AsH3 on Ru(0001)-(1×1)-H with H in fcc hollow sites, molecularly adsorbed at 0.99 per nm²
functional: rev-vdW-DF2
remark: not checked against measurements
adsorption energy E_ads (negative = exothermic): -0.18 eV

amorphous In-Ga-Zn oxide (In:Ga:Zn = 1:3:6), Ga atom (neighbours O at 1.83, 1.84 and 1.88 Å; nearest metal Ga at 2.78 Å; 1.69 Å from the defect) with the most spin in its sphere at an O vacancy (charge +1; the missing O was bonded to 2 Ga and 1 Zn; nearest metals Ga at 1.7 Å, Ga at 1.8 Å, Zn at 2.6 Å, Zn at 3.2 Å and Ga at 3.3 Å)
functional: HSE06 on r²SCAN geometries
remark: not checked against measurements; a learned potential made the glass; this method's Ga and In couplings were 30 to 70% too small in two measured radicals; the isotropic part lacks core polarization; this form is never the stable one in HSE06
a_iso for ⁶⁹Ga: 846 MHz
principal ⁶⁹Ga hyperfine coupling constant of smallest magnitude: 782 MHz
principal ⁶⁹Ga hyperfine coupling constant of intermediate magnitude: 785 MHz
⁶⁹Ga HFC tensor principal value of greatest magnitude: 970 MHz

a-Al2O3 with OH coverage of 7.2 nm⁻², C atom (in C3H7Cl2Si; bonded to 2 H, C and Si) of reacted Si(nPr)Cl3 (split into C3H7Cl2Si (on O) and Cl (with no bond to the surface)), coverage 0.90 × 10¹⁴ cm⁻²
functional: HSE06 ΔSCF on r²SCAN+rVV10 geometries
remark: its lab check passed, but had no case like this; one small patch, and a learned potential made the glass; the surface is metastable, as it has a lower form; other products may be lower
C 1s core-electron binding energy (CEBE) from the adsorbate-free substrate's vacuum level on a scale anchored to one measured line: 289.69 eV

amorphous In-Ga-Zn oxide (In:Ga:Zn = 1:2:1), O atom (bonded to 1 In and 2 Ga; 3.41 Å from the defect) at interstitial H (charge -1; as a hydroxyl; nearest metals Ga at 2.5 Å, Ga at 2.6 Å, Zn at 2.6 Å, In at 2.8 Å and Ga at 2.8 Å)
functional: LAK on r²SCAN geometries
remark: such values missed their lab check; a learned potential made the glass; it may ionize in a larger cell; metals trap two of the electrons, and in HSE06 such forms are almost never as stable as charge +1
nuclear quadrupole coupling constant C_Q of ¹⁷O: -3.81 MHz

wurtzite GaN (space group P63mc), Ge on N's site, net spin 0 μB at charge +5 and 1 μB at charge +4, in a metastable form at charge +5
functional: r2SCAN
remark: it has rearranged away from the named sites; the same atoms are lower as another defect; one charge is never the lowest (negative U); an unsure charge correction; one charge would lose its carrier to a band; such values missed their lab check
relaxation energy in charge state +5, from the equilibrium geometry of charge state +4: 0.53 eV
Huang–Rhys factor S for relaxation in charge state +5 from the geometry of charge state +4: 17
effective phonon frequency ħΩ for charge state +5 in the +5/+4 configuration coordinate diagram: 25 meV
relaxation energy in charge state +4, from the equilibrium geometry of charge state +5: 0.61 eV
Huang–Rhys factor S for relaxation in charge state +4 from the geometry of charge state +5: 18
effective phonon frequency ħΩ for charge state +4 in the +5/+4 configuration coordinate diagram: 28 meV

reaction Ir(CH2CHCHCH2)(Cp)* + O* → Ir(CH2CHCCH2)(Cp)* + OH* on Ir(211)
functional: harmonic transition-state theory on optB88-vdW//rev-vdW-DF2
remark: the same calculation in rev-vdW-DF2 missed its lab check on barriers; the barrier may be far too high, as the path may not begin at the reactant's lowest pose
base-10 logarithm of the per-site forward rate constant in s⁻¹ at 200 °C and unit coverages: -9.1
base-10 logarithm of the per-site forward rate constant in s⁻¹ at 300 °C and unit coverages: -5.1
base-10 logarithm of the per-site forward rate constant in s⁻¹ at 400 °C and unit coverages: -2.3
log10 of the backward rate constant in site⁻¹ s⁻¹ at 300 °C and unit coverages: -13.4

amorphous In-Ga-Zn oxide (In:Ga:Zn = 1:1:4), O vacancy holding one H (charge 0; as H on metal; the missing O was bonded to 2 Ga and 2 Zn; nearest metals Zn at 1.4 Å, Ga at 1.9 Å, Ga at 2.3 Å, Zn at 2.6 Å and Zn at 3.0 Å)
functional: HSE06 on r²SCAN geometries
remark: not checked against measurements; a learned potential made the glass; this form is never the stable one in HSE06
In, Ga and H hyperfine-induced ESR width (SD of the full spectrum about its centre): 51.3 mT
square root of the second central moment of the full EPR spectrum due to In, Ga and H hyperfine interactions without the nucleus contributing most: 4.6 mT
participation ratio (PR) of the spin density as a fraction of a roughly 160-atom cell: 0.044

clean GaAs(001)-c(4×4)β, reaction P2(g) → P2* (adsorption of a growth species), 1.28 nm² cell
functional: rev-vdW-DF2//r²SCAN+rVV10
remark: not checked against measurements; a bond of the slab itself opens; includes a rearrangement of the surface
adsorption energy Ead (more negative means stronger binding): -0.70 eV

CH4/Si(100)-(2×1) with OH and H on opposite ends of each dimer and every OH on the same side of the row, molecularly adsorbed at 0.85 per nm²
functional: ωB97M-V//r²SCAN+rVV10
remark: not checked against measurements
adsorption energy E_ads (negative = exothermic): -0.15 eV

appearance of Cl⁺ from gaseous FeCl(CO) under electron impact (co-products: Fe(CO) + 2 e⁻)
functional: r²SCAN-D4//ωB97X-D3(BJ)
remark: not checked against measurements; a ground state's spin is unsure
thermodynamic threshold (T = 0 K): 17.89 eV

pristine W(110), reaction Hf(NMe2)4 → Hf(NMe2)3* + NMe2* (Hf(NMe2)4 = tetrakis(dimethylamido)hafnium) at a full inhibitor layer of ethanol (bound by EtOH → C2H5O* + ½ H2; 6.7 per nm²), less one molecule per cell,, at a gas pressure of 10 Pa, in a 1.48 nm² simulation cell
functional: transition-state theory on rev-vdW-DF2//r²SCAN+rVV10
remark: not checked against measurements; from a constrained structure, not a true saddle; its electronic state is in doubt; the final products' energy is unknown; the reference layer relaxed to a lower form; with estimated vibrations
log10(r_net / s⁻¹) per site at 150 °C, competing reactions neglected: -37.3
log10(r_net / s⁻¹) per site at 250 °C, competing reactions neglected: -31.5
log10(r_net / s⁻¹) per site at 350 °C, competing reactions neglected: -27.6

the gas-phase ion-pair formation e⁻ + TeHF → TeH⁺ + F⁻ + e⁻
functional: CCSD(T)//ωB97X-D3(BJ)
remark: not checked against measurements
thermodynamic threshold (T = 0 K): 9.06 eV

α-quartz SiO2 (space group P3_221), arsenic dopant on an oxygen site (AsO), μ_tot(q = +3) = 0 μB, μ_tot(q = +2) = 1 μB
functional: HISS
remark: it has rearranged away from the named sites; an unsure charge correction; a lower state was found; such values missed their lab check
relaxation energy in charge state +3, from the equilibrium geometry of charge state +2: 1.81 eV
relaxation energy in charge state +2, from the equilibrium geometry of charge state +3: 2.28 eV

elementary step *BN → *B + *N on the Ni/Si-terminated (111) surface of NiSi
functional: rev-vdW-DF2
remark: the barrier may be far too high, as the path may not begin at the reactant's lowest pose
d(B–N) at the transition state for the bond being cleaved: 2.25 Å
rigid-slab imaginary frequency at the first-order saddle point, given as a positive number: 82 cm-1
net QTAIM charge on the adsorbate in the transition state: -2.59 e
zero-point energy correction to the forward activation energy: -0.07 eV

β-Sr2GeN2, crystal structure from r²SCAN, cell edges a, b, c in order of increasing length
functional: PBEsol
remark: its Fermi surface is small, so slight doping could change this greatly
specific Sharvin conductance, (001) plane: 0.0223 ×10¹⁵ S/m²
specific Sharvin conductance, (100) plane: 0.0341 ×10¹⁵ S/m²
specific Sharvin conductance, (010) plane: 0.00973 ×10¹⁵ S/m²
specific Sharvin conductance, (110) plane: 0.0312 ×10¹⁵ S/m²
specific Sharvin conductance, (101) plane: 0.0328 ×10¹⁵ S/m²
specific Sharvin conductance, (011) plane: 0.0176 ×10¹⁵ S/m²

CaNiN (space group P4_2/mmc), (111)-oriented single crystal, current in the (111) plane at 90° to [1-10], completely diffuse boundary scattering at the surfaces
functional: r²SCAN + a Boltzmann size-effect model
remark: not checked against measurements; its bulk resistivity comes from a calculation that missed its lab check
line resistivity at 295 K (5 nm CD, aspect ratio 1): 1160 uOhm cm
line resistivity at 295 K (10 nm CD, aspect ratio 1): 622 uOhm cm
line resistivity at 295 K (20 nm CD, aspect ratio 1): 351 uOhm cm

the product complex of the gas-phase protolysis Rh(CH2CHCH2)3 + HI → Rh(CH2CHCH2)2I + CH3CHCH2, singlet
functional: ωB97X-D3(BJ)
d(H–C) for the bond formed by the reaction: 1.10 Å
Mayer bond order of the new H–C bond made by the reaction: 0.96

amorphous InGaZnO_x (In/Ga/Zn molar ratio 5/1/3), O atom (neighbours Zn at 1.91 Å (which has 4 O), In at 2.10 Å (5 O), Zn at 2.19 Å (5 O), In at 2.34 Å (6 O)), quenched structure 4, no defects, broadening of 1 eV, energy axis shifted so the ZnO peak matches experiment
functional: LAK with a full core hole on r²SCAN geometries
remark: such values missed their lab check; a learned potential made the glass
O K-edge absorption threshold (taken at a cross-section of 0.25 Mb): 531.30 eV
absorption-weighted mean photon energy ⟨E⟩ at the O K edge from 528 to 548 eV: 538.41 eV
E_peak (O K-edge XAS, peak 1 of 4): 534.2 eV
energy position of oxygen K-edge XANES peak 2 of 4: 539.2 eV
photon energy at the 3rd of 4 O K-edge absorption maxima: 541.9 eV
location of the 4th of 4 maxima in the O K-edge absorption cross-section: 543.7 eV

the reaction Al(CH3)3Cl* + MoCl4* → Al(CH3)2Cl* + Mo(CH3)Cl4* on Mo(321)
functional: r²SCAN+rVV10//rev-vdW-DF2
remark: this method puts whole depositions too far uphill
ΔE of reaction with adsorbates at infinite separation: -0.17 eV

Al (space group Fm-3m), (111) cleavage through a layer of substitutional V on Al sites, vanadium sheet concentration 3.63/nm², equivalent to 1 in every 4 primitive planar cells, neutral supercell, split at an interlayer distance of 2.30 Å
functional: RPBE on rescaled r²SCAN geometries
remark: not checked against measurements
change in rigid work of separation per V atom relative to the pure crystal: 0.46 eV
peak cohesive stress in unrelaxed cleavage, approximated by the stress at r2SCAN's peak-stress opening: 12.8 GPa
estimated change in peak cohesive stress (σ_max − σ_max,pure)/σ_max,pure at the r2SCAN peak-traction opening: 18.2 %

Ge (space group Fd-3m), substitutional B on the Ge site at the (111) extrinsic stacking fault, q = 0, with its own carrier (heavy-doping limit), referenced to the same site in the bulk
functional: PBEsol on rescaled r²SCAN geometries (VASP)
remark: not checked against measurements
relative energy of the site with local cubic stacking at a distance of 1.2 Å from the middle of the fault: 0.002 eV
site energy at 2.0 Å from the fault center (hexagonal stacking): 0.047 eV

bixbyite In2O3 (space group Ia-3), calcium dopant on an indium site (CaIn), charge 0, spin 1/2, on the In site with 6 O at a mean 2.18 Å, about C1 symmetry, nucleus: In with 6 O at 2.12 to 2.24 Å, 2.23 Å from the atom with the most spin
functional: DD-PBE0 on HSE06 geometries
remark: a lower, rearranged state exists; the isotropic part lacks core polarization
isotropic part of the ¹¹⁵In hyperfine interaction: -68.7 MHz
axial component of the ¹¹⁵In hyperfine tensor, (A∥ − a_iso)/2: -2.81 MHz

monoclinic ZrO2 (space group P2_1/c), chlorine dopant on an oxygen site (ClO), charge 0, spin 1/2, on the O site with 3 Zr at a mean 2.09 Å, about C1 symmetry, nucleus: Zr with 7 O at 2.06 to 2.30 Å, 3.3 Å from the atom with the most spin
functional: HSE06
remark: hardly checked against measurements for such a metal; much of the isotropic part may be the PAW potential's error; the isotropic part is numerically unsure by about 3 MHz; the orbital term is left out, and may be large; the isotropic part lacks core polarization
A(⁹¹Zr) principal value (smallest in magnitude): 2.68 MHz
⁹¹Zr principal hyperfine coupling constant of intermediate magnitude: 4.36 MHz
largest-magnitude principal value of the ⁹¹Zr hyperfine tensor: 5.29 MHz

amorphous Si3N4 with 4.3 NH2 and 4.3 NH per nm², reaction NH2* + Si(nBu)(OH)3 → C4H11O3Si* + NH3 (Si(nBu)(OH)3 = butyltrihydroxysilane), 1.16 nm² cell, gas at 10 Pa
functional: transition-state theory on HSE06-D3(BJ)//r²SCAN+rVV10
remark: r2SCAN+rVV10 missed its lab check on sticking probabilities; its edge-sharing tetrahedra may be unusually reactive; one patch of a glass that a learned potential made; the slab has a lower form; with estimated vibrations
Arrhenius activation energy for reaction from the adsorbed state (250 °C): 1.20 eV
log10 of the forward rate constant from the adsorbed state (s⁻¹) at 250 °C: 0.8
log10 of the backward rate constant (s⁻¹) at 250 °C: -1.4
base-10 logarithm of the reactive sticking coefficient, 250 °C: -5.6

amorphous InGaZnO_x (In/Ga/Zn molar ratio 2/1/2), O vacancy (charge +1; the missing O was bonded to 2 In and 2 Zn; nearest metals In at 2.3 Å, In at 2.3 Å, Zn at 2.7 Å, Zn at 3.1 Å and In at 3.7 Å)
functional: HSE06
remark: not checked against measurements; a learned potential made the glass; it may ionize in a larger cell
energy with respect to the mean of the two adjacent charge states (positive means this state is never stable): 0.36 eV

amorphous In-Ga oxide (In:Ga = 2:1), In atom (bonded to 6 O; to 5 O without the defect; 2.73 Å from the defect) at interstitial H (charge +1; as a hydroxyl; nearest metals Ga at 2.4 Å, In at 2.7 Å, Ga at 2.8 Å, Ga at 3.0 Å and In at 3.2 Å)
functional: r2SCAN
remark: not checked against measurements; a learned potential made the glass; without the cell's charged background, about 0.2 eV higher per unit of positive charge; with the core hole its sign may differ
In 1s binding energy shift in the initial-state approximation, relative to the In mean in the pristine film: 0.42 eV
initial-state chemical shift of the In 1s XPS binding energy from the same atom's defect-free value: 0.12 eV

the reaction CH3C(CH)CH2* → CH3C(C)CH2* + H* on Al-terminated RuAl(100)
functional: harmonic transition-state theory on RPBE//rev-vdW-DF2
log10 of the forward rate coefficient in s⁻¹ at 200 °C: 0.6
log10 of the forward rate coefficient in s⁻¹ at 300 °C: 2.7
log10 of the forward rate coefficient in s⁻¹ at 400 °C: 4.2
log10 of the backward rate constant in site⁻¹ s⁻¹ at 300 °C and unit coverages: 6.0

Al on In's site with added H near the interface of amorphous Al2O3 on amorphous In3GaZn2O8, 2.3 Å into the amorphous In3GaZn2O8 from interface 1
functional: r2SCAN
remark: one site in one model; not checked against measurements
binding energy Eb referenced to an isolated H atom, positive for a bound state, with the defect charge unchanged at +1: 4.95 eV
binding energy Eb referenced to an isolated H atom, positive for a bound state, with the defect charge unchanged at 0: 0.26 eV
hydrogen binding energy (positive when bound, relative to the free atom) for EF at the top of the valence band of amorphous In3GaZn2O8: 4.95 eV
binding energy Eb referenced to an isolated H atom, positive for a bound state, for the Fermi level at the middle of the amorphous In3GaZn2O8 band gap: 4.50 eV
energy gain on capture of a free H atom (positive if bound), Fermi level at the a-In3GaZn2O8 conduction band minimum: 3.91 eV

isolated neutral Al–Ir atom pair, lowest-lying state found, unrestricted orbitals
functional: scalar-relativistic ωB97M-V
remark: unlike r2SCAN's
Nα − Nβ at R = 1.6 Å: 0.00

an extra Na atom in amorphous Zn2SiO4, charge +1, mean over cells' lowest sites
functional: r2SCAN
remark: a learned potential made the glass
net atomic charge of Na from Bader analysis: 0.89 e
total magnetic moment: 0 μ_B

bare (-111)-oriented monoclinic HfO2 surface, one impact of a neutral 25 eV H atom, incident along the normal, on a line that passes 0.80 Å from O 1.2 Å below the top and 1.59 Å from Hf 1.2 Å below the top, slab at 0 K, at the moment of the greatest force on the projectile
functional: r²SCAN+rVV10 on r²SCAN geometries
remark: not checked against measurements; one trajectory, not a mean
PE vs. resting slab + distant projectile: 8.69 eV

Co_2/4H-SiC(0001) with each topmost Si atom capped by one H, lowest-energy configuration found, surface reaction allowed
functional: r²SCAN+rVV10
remark: it reacts with the surface, and a lower structure may well be missing
minimum intra-cluster Co-Co bond length: 2.36 Å
minimum distance to surface H atoms: 1.65 Å
sum of the Bader charges of the cluster atoms: 0.30 e
μ_spin(cluster), Hirshfeld: 2.2 μ_B
adhesion energy relative to the free cluster frozen in its supported geometry (positive = bound): 3.56 eV